Calculated properties

When the reaction [C2H3O2]* + RuCp2 → C5H5* + [C2H3O2]Ru(C5H5) (RuCp2 = bis(cyclopentadienyl)ruthenium) at a full inhibitor layer of acetic acid (bound by AcOH + OH* → C2H3O2* + H2O; 3.4 per nm²), less one molecule per cell, on amorphous SiO2 with 4.1 OH/nm² (1.45 nm² cell) is calculated with ωB97M-V//r2SCAN+rVV10 (remark: not checked against measurements; one patch of a glass that a learned potential made; the slab has a lower form), the adsorbed-product state energy with respect to the isolated reactants is 1.47 eV and the overall reaction energy, separated reactants to separated products is 3.00 eV. We ran r2SCAN+rVV10 on the reaction O-H* + Mo(MeCp)(CO)2(NO) → O-Mo(CO)2(NO)* + MeCpH (Mo(MeCp)(CO)2(NO) = dicarbonyl(methylcyclopentadienyl)(nitrosyl)molybdenum) at a full inhibitor layer of acetylacetone (enol) (bound by Hacac + OH* → C5H7O2* + H2O; 3.6 per nm²) on amorphous Al2O3 with 7.2 OH/nm² (1.11 nm² cell) (remark: not checked against measurements; a surface atom is drawn up, over an unknown barrier; an unconfirmed saddle; one patch of a glass that a learned potential made; the slab has a lower form) and found that its transition-state energy referenced to the reactants at infinite separation is 2.22 eV, its E_a from the adsorbed state is 2.86 eV and its change in transition-state energy on inhibition, inhibited minus uninhibited, most favourable site on each surface is 2.04 eV. We ran ωB97X-D3(BJ) on the reactant complex of the gas-phase protolysis Ir(Me-amd)(CO)2 + N2H4 → Ir(NH2NH)(CO)2 + HMe-amd (singlet; HMe-amd: N,N'-dimethylacetamidine, Me-amd: N,N'-dimethylacetamidinate) and found that its d(H–N) for the bond formed by the reaction is 2.77 Å and its Mayer bond order of the new H–N bond made by the reaction is 0.00. When Au migration by the vacancy mechanism in NiSi (Pnma) (on Si's site, paired with a vacancy of Si, axes b < a < c) is calculated with RPBE on r2SCAN geometries (remark: the same calculation in r2SCAN missed its lab check), the extrinsic diffusion activation energy (fixed vacancy concentration) is 1.34 eV. When a surface N atom (bonded to 2 H and Si, and to N of the adsorbate; level with the adsorbate-free surface's top heavy atom) beside intact adsorbed NH on β-Si3N4(0001) surface with 6.0 NH2 and 6.0 NH groups per nm² (coverage 0.67 per nm²) is calculated with r2SCAN ΔSCF on r2SCAN+rVV10 geometries (remark: its lab check passed, but had no case like this; at best metastable, as a reacted form is lower), the N 1s binding energy (referenced to the vacuum level of the adsorbate-free surface, calibrated to one measured line) is 405.24 eV, the ΔE_B(N 1s) relative to the substrate line is 4.82 eV, the N 1s BE shift from the substrate line (initial-state part only) is 3.99 eV and the final-state (screening) contribution to the N 1s binding energy shift from the substrate line is 0.83 eV. We ran PBE0-D3(BJ)/SMD//B3LYP-D4 on the cleavage of the Si–H bond in the SiGe cluster model Si(GeH3)(SiH3)(OH)–H by HF in aqueous solution (3 further explicit waters, etchant at 1 mol/L, associative path) (remark: this method missed its lab check) and found that its Gibbs free energy barrier at 25 °C (largest rise from the reactants or any preceding minimum) is 61.7 kJ/mol and its common logarithm of the transition-state theory (TST) rate per bond per second in 1 molar etchant at 25 °C is 2.0. We ran harmonic transition-state theory on r2SCAN+rVV10//rev-vdW-DF2 on the reaction Rh(CH2CHCH2)* + O* → Rh(CH2CHCH)* + OH* on Rh(111) (remark: the same calculation in rev-vdW-DF2 missed its lab check on barriers; the slab's lower magnetic state isn't used) and found that its log10(k_f/s⁻¹) at 200 °C, per site at unit coverages is -0.7, its log10(k_f/s⁻¹) at 300 °C, per site at unit coverages is 1.6, its log10(k_f/s⁻¹) at 400 °C, per site at unit coverages is 3.2 and its log10(k_rev/s⁻¹) at 300 °C, per site at unit coverages is 1.1. When interstitial fluorine in low-density amorphous InGaZnO4 (4.75 g/cm³) (at a site where it rests at charge -1 as a fluoride ion, with F bonded to Zn at 1.96 Å, Zn at 2.15 Å, Zn at 2.27 Å, Fermi level at the conduction band minimum, against ½F2) is calculated with DD-PBE0 (remark: a learned potential made the glass; not checked against measurements; one site in one model), the formation energy of the defect in the -1 charge state is -4.26 eV. We ran DFT-r2SCAN on GaAs (F-43m) (under a constant hydrostatic pressure of 8 GPa, in tension along [111], other stresses relaxed, stress and strain counted from the hydrostatic state) and found that its volume strain ε_V in tension at ε = 1% is 0.5 %, its volume strain ε_V in tension at ε = 2.5% is 1.3 %, its volume strain ε_V in tension at ε = 5% is 2.7 %, its volume strain ε_V in tension at ε = 7.5% is 4.2 %, its volume strain ε_V in tension at ε = 10% is 5.8 % and its volume strain ε_V in tension at ε = 12.5% is 7.6 %. We ran optB88-vdW//rev-vdW-DF2 on CH3CO on Al/Rh-terminated RhAl(110) (remark: the same calculation in rev-vdW-DF2 missed its lab check) and found that its reaction energy to form it from the gases CH4, H2O and H2 is 1.46 eV. We ran rev-vdW-DF2 on the reaction Al(CH3)3Br* + TaBr4* → Al(CH3)2Br* + Ta(CH3)Br4* on Al-terminated Al3Ta(110) (remark: this method missed its lab check; only an estimate, as no saddle converged; further bonds break past the saddle) and found that its E_act vs. separately adsorbed reactants is 1.74 eV. We ran DFT-HSE06 on defect complex of Al_Ga and F near the interface of amorphous Al2O3 on amorphous InGaZnO4 (6.3 Å into the amorphous InGaZnO4 from interface 1) (remark: one site in one model; not checked against measurements) and found that its energy of reaction for passivation, atoms referenced to F2 molecules, Fermi energy at midgap of a-InGaZnO4 (negative = exothermic) is -1.05 eV and its energy of reaction for passivation from HF with 1/2 H2 given off, Fermi energy at midgap of amorphous InGaZnO4 (negative = exothermic) is 1.86 eV. When the reaction BBB* → B2* + B* on Ir(111) is calculated with harmonic transition-state theory on RPBE//rev-vdW-DF2, the log10 of the forward rate constant in s⁻¹ at 200 °C is 5.7, the log10 of the forward rate constant in s⁻¹ at 300 °C is 7.0, the log10 of the forward rate constant in s⁻¹ at 400 °C is 7.9 and the log10(k_rev/s⁻¹) at 300 °C, per site at unit coverages is 6.5. When a Si atom (bonded to 1 O at 1.67 Å, 2 Si at 2.36 to 2.37 Å and 1 Ge at 2.40 Å; 1.0 Å into the Si0.75Ge0.25 from the interface) in a stack of SiO2 on relaxed Si0.75Ge0.25(001) is calculated with HSE06 ΔSCF (remark: atoms' shifts narrowly missed their lab check; one small model of the interface; the alloy is an ordered stand-in; the frozen core made Si's shifts 12% too large in test molecules), the ΔE_B(Si 2p) referenced to the average line position inside the Si0.75Ge0.25 is 0.94 eV. When C at the Mo Σ3 (111) symmetric tilt GB with [1-10] tilt axis (bcc) (one solute atom per 0.69 nm²) is calculated with DFT-r2SCAN (remark: only its sign was checked against measurements), the Rice-Wang embrittlement energy per solute atom, signed negative for embrittlers and positive for cohesion enhancers, solute at its lowest-energy site on either fracture surface is 0.94 eV and the change in work of separation per unit area (solute at its most stable site on either fracture surface) is 0.22 J/m2. We ran DFT-HSE06 on B(Si) in sinoite (Si2ON2) (remark: a lower state may be missing; not checked against measurements) and found that its full width at half maximum of the emission band at 300 K for electron capture at charge 0 is 0.79 eV. When Al(CH3CH(CH2)CH3)2(hfac) adsorbed on Al-terminated θ-CuAl2(001) (hfac: hexafluoroacetylacetonate) is calculated with rev-vdW-DF2, the length of the longest C-F bond within the adsorbed species is 1.37 Å. When gaseous NBr (name: nitrogen monobromide) is calculated with ωB97X-D3(BJ), the N Hirshfeld charge is -0.11 e, the Br Hirshfeld charge is 0.11 e, the N Hirshfeld spin population is 1.62 and the Br Hirshfeld spin population is 0.38. We ran r2SCAN+rVV10 on HF/a-HfO2, clean amorphous surface (coverage 0.84 per nm², reacted: split into F (on Hf) and H (on O), 1 F-H bond opened) (remark: not checked against measurements; one small patch, and a learned potential made the glass; other products may be lower) and found that its adsorption energy of the reacted state relative to the gas-phase molecule (negative if exothermic) is -2.87 eV. When aqueous [NbO(NO3)(OH)2(H2O)2] (distorted octahedral, singlet, ligand bound by 1 O; ligand, in any protonation state: nitrate) is calculated with ωB97M-V/SMD//B3LYP-D4 with no outer waters, the orbital energy of the HOMO is -10.614 eV, the LUMO energy (may be a diffuse state) is 0.508 eV, the continuum solvation free energy ΔG_solv is -147.4 kJ/mol and the total dipole μ_tot is 8.32 D. When the NH3⁺ + BH2 + 2e⁻ fragmentation channel of gas-phase BH2(NH3) under electron impact is calculated with CCSD(T)//ωB97X-D3(BJ) (remark: not checked against measurements), the thermodynamic threshold (T = 0 K) is 11.42 eV. We ran r2SCAN-D4//ωB97X-D3(BJ) on gaseous MoO2(NH2)2 (name: diamidodioxomolybdenum) (remark: not checked against measurements) and found that its vertical IP is 9.41 eV, its adiabatic ionization energy is 9.33 eV, its adiabatic electron affinity is 0.89 eV and its E(neutral) − E(anion) at the anion's equilibrium geometry is 1.92 eV. We ran one-shot HSE06 on r2SCAN+rVV10 orbitals and geometries on a vacuum-separated Hf0.5Zr0.5O2 (-111) slab containing 6 cation layers and constructed from the monoclinic structure (space group P21/c) (Hf and Zr in alternate planes, bare, doped with 2 Y for Hf and 1 O vacancy per 44 Å² cell, dopants in the second cation layer) (remark: not checked against measurements; includes a move of the O vacancy to the surface; the k-mesh can miss a band edge) and found that its IE (dopant-side face) is 6.79 eV, its ionization potential on the side away from the dopants is 7.57 eV, its depth of the conduction band minimum below the vacuum level of the face near the dopants is 1.69 eV, its electron affinity of the far surface is 2.47 eV and its calculated E_gap (counting any surface states) is 5.09 eV. We ran DFT-r2SCAN on H(i) in Ta (Im-3m) (108-site supercell) and found that its max. elastic dipole eigenvalue P_max is 3.7 eV. We ran DFT-HSE06 on delta-Pd2Al3 (P-3m1) (r2SCAN structure) and found that its average Fermi velocity is 11.6 ×10⁵ m/s. We ran DFT-PBEsol on the 8-formula-unit anatase TiO2 cell containing 1 B_Ti and 1 F_O (lowest arrangement found, stress-free, space group P1) (remark: not checked against measurements) and found that its lowest Γ-point optical phonon frequency (24-atom cell, no LO-TO splitting) is 66 cm^-1 and its highest Γ-point optical phonon frequency (24-atom cell, without LO-TO splitting) is 1269 cm^-1. We ran r2SCAN on r2SCAN+rVV10 geometries on the reaction Si-C + H2O → Si-OH + H-C of one molecule with one Si-C bond in hydrogen-free a-SiOC containing 9 at.% carbon (Si42C10O64 cell) (at one 1.89 Å bond picked as typical, with the attacked Si bonded to 2 O and 2 C, and the leaving C to 4 Si at angles of 84°, 103° and 112° to the bond) (remark: not checked against measurements; the glass is a bond-switching model) and found that its ΔE(free molecule + empty glass → pre-reaction complex) is 0.23 eV. We ran r2SCAN+rVV10 on the reaction H* + H* → H2(g) (recombinative desorption) at an adatom and the nearest rest atom (Si-H and Si-H) on Si(111)-2×2 with adatoms, otherwise clean (1.54 nm² cell) and found that its transition-state interatomic distance of the H–H bond made in the reaction is 0.95 Å, its transition-state interatomic distance of the Si–H bond broken in the reaction, smaller of two values is 1.88 Å, its TS bond length of the longer of the two Si–H bonds that are cleaved is 1.90 Å and its minimum possible magnitude of the imaginary frequency at the saddle point is 506 cm^-1. When (dimethylamino)dimethyl(3,3,3-trifluoropropyl)silane adsorbed on bare W(110) surface (1.13 nm² cell) is calculated with r2SCAN+rVV10, the molecular adsorption energy (negative if bound) is -1.53 eV. We ran DFT-HSE06 on interstitial C in the stack Ru(0001)/amorphous SiO2/Ru(0001), with 1.1 additional O/nm² (1.0 Å from the electrode's outer plane at interface 1, 10.5×10¹³ per cm²) (remark: one site in one model; run without spin; not checked against measurements) and found that its formation energy at the electrode's Fermi level (against graphite) is -0.19 eV. We ran HSE06 on r2SCAN geometries on an O atom (neighbours In at 2.08 Å (which has 3 O), In at 2.12 Å (5 O), In at 2.29 Å (6 O); 2.53 Å from the defect) at an O vacancy (charge +1; the missing O was bonded to 4 In; nearest metals In at 1.7 Å, In at 2.4 Å, In at 2.5 Å, In at 2.8 Å and Zn at 3.6 Å) in non-crystalline In-Zn oxide of metal composition In:Zn = 2:1 (remark: a learned potential made the glass; it may ionize in a larger cell; this form is never the stable one in HSE06) and found that its s-like net spin within the atom's PAW radius is 0.004 electrons and its p-orbital spin population in the atom's PAW sphere is 0.063 electrons. We ran PBE0-D3(BJ)//ωB97X-D3(BJ) on the splitting of a free CF2I molecule into neutral CFI and F fragments (remark: not checked against measurements) and found that its bond cleavage energy at 0 K is 4.31 eV.